Simulation summary

clean Si(100)-p(2×2) (buckled dimers) + 10.2 Cl/nm², one impact of a neutral 15 eV Ar atom, normally incident, offset 0.1 Å from the centre of the widest interatomic gap at the top, straight-line path 0.29 Å from the Cl 1.1 Å below the top and 0.60 Å from the Si 3.0 Å below the top, Ts = 0 K, depth positive into the host from its highest atom, negative above | r2SCAN molecular dynamics (remark: one trajectory, not a mean) | kinetic energy (KE) of the bombarding particle after 1.3 fs: 15.01 eV | kinetic energy (KE) of the bombarding particle after 8.9 fs: 14.93 eV | kinetic energy (KE) of the bombarding particle after 16.7 fs: 13.91 eV | kinetic energy (KE) of the bombarding particle after 25.2 fs: 7.82 eV | kinetic energy (KE) of the bombarding particle after 29.7 fs: 3.25 eV | kinetic energy (KE) of the bombarding particle after 53.5 fs: 0.62 eV
adsorbate-free amorphous InGaZnO4, one impact of a neutral 5 eV Cl atom, along the surface normal, aiming point 0.1 Å from the uppermost In atom, trajectory missing O at the top by 1.69 Å and In 1.2 Å below the top by 0.10 Å, 0 K slab, depth d > 0 below the host's highest atom, d < 0 above it | r2SCAN molecular dynamics (remark: one trajectory, not a mean; a learned potential made the glass) | kinetic energy (KE) of the bombarding particle after 1.3 fs: 5.17 eV | kinetic energy (KE) of the bombarding particle after 13.1 fs: 5.37 eV | kinetic energy (KE) of the bombarding particle after 24.6 fs: 5.56 eV | kinetic energy (KE) of the bombarding particle after 36.4 fs: 4.40 eV | kinetic energy (KE) of the bombarding particle after 47.5 fs: 0.31 eV | kinetic energy (KE) of the bombarding particle after 64.3 fs: 1.41 eV
(0001) face of ruthenium, initially clean, with 15.9 O per nm² added, one impact of a neutral 25 eV Ar atom, normal incidence aimed 0.79 Å from O and 0.77 Å from Ru, the first 1.2 Å above the top and the second at the top, slab at 0 K, host's highest atom as depth zero with negative values above it | r2SCAN molecular dynamics (remark: one trajectory, not a mean) | kinetic energy (KE) of the bombarding particle after 1.2 fs: 25.02 eV | kinetic energy (KE) of the bombarding particle after 7.1 fs: 24.88 eV | kinetic energy (KE) of the bombarding particle after 13 fs: 23.53 eV | kinetic energy (KE) of the bombarding particle after 20.3 fs: 15.48 eV | kinetic energy (KE) of the bombarding particle after 31.1 fs: 2.77 eV | kinetic energy (KE) of the bombarding particle after 34.9 fs: 0.69 eV
non-crystalline Al2O3 with F, in reconstructed form, one impact of a neutral 15 eV Ar atom, θ = 0°, impact point 0.1 Å from the uppermost Al atom, impact parameter 0.84 Å to an F at +1.3 Å and 0.10 Å to an Al at 0 Å relative to the top, Ts = 0 K, depth positive below the highest host atom, negative above | r2SCAN molecular dynamics (remark: one trajectory, not a mean; a learned potential made the glass) | kinetic energy (KE) of the bombarding particle after 53.5 fs: 1.50 eV | kinetic energy (KE) of the bombarding particle after 85.4 fs: 0.66 eV | kinetic energy (KE) of the bombarding particle after 121.3 fs: 0.78 eV | kinetic energy (KE) of the bombarding particle after 151.6 fs: 0.89 eV | kinetic energy (KE) of the bombarding particle after 183.2 fs: 0.88 eV
free-standing single-layer hexagonal BN, one impact of a neutral 25 eV F atom, normal incidence, on a line 0.71 Å from B and 0.73 Å from N, both at the top, slab at 0 K, depth measured down from the highest host atom, negative above it | r2SCAN molecular dynamics (remark: one trajectory, not a mean) | kinetic energy (KE) of the bombarding particle after 0.6 fs: 25.46 eV | kinetic energy (KE) of the bombarding particle after 4.5 fs: 25.75 eV | kinetic energy (KE) of the bombarding particle after 8.4 fs: 25.58 eV | kinetic energy (KE) of the bombarding particle after 12.4 fs: 19.17 eV | kinetic energy (KE) of the bombarding particle after 15.1 fs: 9.06 eV | kinetic energy (KE) of the bombarding particle after 20.8 fs: 1.07 eV
a-SiO2 surface at a free OH coverage of 1.4 per nm², one impact of a neutral 25 eV Kr atom, projectile launched perpendicular to the surface, aimed to miss oxygen 0.6 Å deep by 0.34 Å and silicon 1.2 Å deep by 1.46 Å, 0 K substrate, depths taken from the highest host atom, negative above it | r2SCAN molecular dynamics (remark: the total energy wasn't well conserved; one trajectory, not a mean; a learned potential made the glass) | kinetic energy (KE) of the bombarding particle after 1.3 fs: 25.02 eV | kinetic energy (KE) of the bombarding particle after 10.3 fs: 24.81 eV | kinetic energy (KE) of the bombarding particle after 19.3 fs: 22.80 eV | kinetic energy (KE) of the bombarding particle after 28.3 fs: 15.56 eV | kinetic energy (KE) of the bombarding particle after 29.8 fs: 14.22 eV | kinetic energy (KE) of the bombarding particle after 43.2 fs: 7.71 eV
hydroxylated monoclinic HfO2(-111), with 2.3 terminal OH and 2.3 bridging OH per nm², after adding 3.1 HF per nm², one impact of a neutral 25 eV Ar atom, incident along the normal, on a line that passes 0.31 Å from Hf 2.1 Å below the top and 1.68 Å from O 1.6 Å below the top, slab at 0 K, depths below the host's highest atom, negative above it | r2SCAN molecular dynamics (remark: one trajectory, not a mean) | kinetic energy (KE) of the bombarding particle after 39.6 fs: 10.22 eV | kinetic energy (KE) of the bombarding particle after 48.6 fs: 11.71 eV | kinetic energy (KE) of the bombarding particle after 57.6 fs: 11.81 eV | kinetic energy (KE) of the bombarding particle after 66.6 fs: 11.82 eV | kinetic energy (KE) of the bombarding particle after 75.6 fs: 11.85 eV | kinetic energy (KE) of the bombarding particle after 84.6 fs: 11.87 eV
uncovered MgO(100) substrate, one impact of a neutral 25 eV Ar atom, perpendicular impact 0.1 Å from the topmost atom (O), trajectory 0.09 Å from O at the top and 0.10 Å from Mg at −2.1 Å relative to the top, substrate T = 0 K, depth referenced to the highest host atom, negative values above it | r2SCAN molecular dynamics (remark: the total energy wasn't well conserved; one trajectory, not a mean) | kinetic energy (KE) of the bombarding particle after 59.8 fs: 1.54 eV | kinetic energy (KE) of the bombarding particle after 81.1 fs: 2.37 eV | kinetic energy (KE) of the bombarding particle after 98.6 fs: 2.73 eV | kinetic energy (KE) of the bombarding particle after 116.4 fs: 3.16 eV | kinetic energy (KE) of the bombarding particle after 131.4 fs: 3.51 eV | kinetic energy (KE) of the bombarding particle after 146.4 fs: 3.59 eV
(2×1)-reconstructed germanium (100) surface with one chlorine atom bonded to each dimer atom, one impact of a neutral 25 eV Ar atom, θ = 0°, impact point 0.1 Å from the uppermost Ge atom, impact parameter 0.70 Å to an Cl at +2.0 Å and 0.10 Å to an Ge at 0 Å relative to the top, Ts = 0 K, depth positive below the highest host atom, negative above | r2SCAN molecular dynamics (remark: one trajectory, not a mean) | kinetic energy (KE) of the bombarding particle after 41.6 fs: 5.10 eV | kinetic energy (KE) of the bombarding particle after 57 fs: 2.04 eV | kinetic energy (KE) of the bombarding particle after 92.3 fs: 0.56 eV | kinetic energy (KE) of the bombarding particle after 128.6 fs: 0.69 eV | kinetic energy (KE) of the bombarding particle after 209.6 fs: 0.33 eV | kinetic energy (KE) of the bombarding particle after 251.6 fs: 0.34 eV